Computed values

Formula, Symmetry, Method, Result
MgAg₂GeSSe₃, Cm, MS2, hole mass (harmonic mean over directions) 0.334 m_e
Hg2SiSe2S2, P1, LMBJ, hole mass (harmonic mean over directions) 1.054 m_e
KTlI2, R3m, LDA, hole mass (harmonic mean over directions) 1.045 m_e
ScVO₄ (scandium vanadium oxide), P2/c, PBEsol, hole mass (harmonic mean over directions) 1.332 m_e; shear modulus (Hill average) 60.59 GPa; Young's modulus (Hill average) 161.9 GPa; Poisson's ratio (Hill average) 0.336; longitudinal speed of sound in a polycrystal 7.468 km/s